crystal, symmetry, system, theory, remark, result
ordered Cd₀.₇₅Zn₀.₂₅S₀.₅Te₀.₅(112̄0) slab, "P3m1, trigonal", t_film = 8.5 Å, r2SCAN+SOC, doubtful: it includes the strain energy of another functional's geometry, surface energy 0.25 J/m2
Ag3 Au4 La2, -, "(001)-oriented slab, film thickness ~7 Å, plane indexed on the ordered lattice, Pt replacing the outermost Au atoms", vdW-DF3-opt1, -, work function 4.18 eV
Al3 Cu1 Ti2, "P6₃/mmc, hexagonal", "neutral titanium on the aluminum site, 36-atom host supercell", r²SCAN, -, mean outward shift of the defect site's first shell of neighbours 0.003 Å; largest shift of a host atom 0.053 Å
B2 Ba1 O6 Sc1, "R3̄, rhombohedral", "neutral scandium self-interstitial, 30-atom cell, μi = μi(pure element)", OFR2, doubtful: it includes the strain energy of another functional's geometry, defect formation energy -8.45 eV